crystal, system, method, remark, "change in transition-state energy from the clean surface, with both energies relative to the gas [eV]"
the reaction N2O* → NO* + N* on Mo(110) precovered with 8.9 Cl per nm², 1.12 nm² cell, rev-vdW-DF2, "this method missed its lab check on clean surfaces' barriers; the layer rearranges into a higher form than its reference, and a lower one may exist; the clean surface's value is doubtful", 1.82
CH3CH2I* → CH3CHI* + H* on Ru(0001) precovered with 1.3 dmpd nm⁻², "1.59 nm² cell, dmpd: 2,4-dimethylpentadienyl", r²SCAN+rVV10//rev-vdW-DF2, "the same calculation in rev-vdW-DF2 missed its lab check on clean surfaces' barriers; only an estimate, as no saddle converged; the clean surface's cell may differ in width; the clean surface's value is doubtful; further bonds break past the saddle", 0.96
reaction WOF4* + Si* → WOF3* + SiF* on Si-terminated tetragonal WSi2(112) precovered with 12.9 O per nm², cell cross-section 1.24 nm^2, r²SCAN+rVV10//rev-vdW-DF2, "the same calculation in rev-vdW-DF2 missed its lab check on clean surfaces' barriers; the barrier may be too high, as the path starts above the reactants' lowest state; the surface itself rearranges; the layer rearranges into a higher form than its reference, and a lower one may exist; may include a further rebuilding of the surface; the clean surface was searched harder than the layer; it binds differently on the clean surface", 2.85
the reaction CH3CH2OH* → CH3CH2O* + H* on Ir(111) precovered with 1.9 (EtCp) per nm², 1.61 nm² cell, optB88-vdW//rev-vdW-DF2, the same calculation in rev-vdW-DF2 missed its lab check on clean surfaces' barriers; it binds differently on the clean surface; the clean surface's cell may differ in width, 0.03
Rh(acac)(CO)2* → Rh(CO)2* + acac* on Rh(211) with 7.9 O per nm² preadsorbed, "1.78 nm² cell, acac: acetylacetonate", rev-vdW-DF2, this method missed its lab check on clean surfaces' barriers; the surface itself rearranges; DFT didn't follow the whole path; it binds differently on the clean surface, 2.96
reaction Ti(N(CH3)2)2Cl2* → Ti(CH3NCH2)(N(CH3)2)Cl2* + H* on Si-terminated C54-TiSi2(111) precovered with 8.8 Si per nm², cell cross-section 1.36 nm^2, rev-vdW-DF2, this method missed its lab check on clean surfaces' barriers; it binds differently on the clean surface, 0.61
the reaction SiH2Cl2* → SiH2Cl* + Cl* on Si-terminated TaSi2(10-12) precovered with 7.9 CH3O per nm², 1.53 nm² cell, rev-vdW-DF2, "this method missed its lab check on clean surfaces' barriers; the layer has a lower arrangement that the search missed; the saddle has no imaginary mode on a rigid slab; the surface itself rearranges; counts from the reactant's rearranged layer; the top may be too high, as its layer is in a higher form than the reactant's; the search may have missed a lower arrangement of the layer; may include a further rebuilding of the surface; a lower path, on which other bonds change too, may exist; the barrier may be too low, as DFT didn't follow the whole path; it binds differently on the clean surface", 1.27
the reaction SiH3Cl* → SiH2Cl* + H* on Ni/Si-terminated NiSi(111) precovered with 1.9 dmap per nm², "1.54 nm² cell, dmap: 1-dimethylamino-2-propoxide", RPBE//rev-vdW-DF2, the layer has a lower arrangement that the search missed; it binds differently on the clean surface; the clean surface's cell may differ in width; the clean surface's value is doubtful, 0.13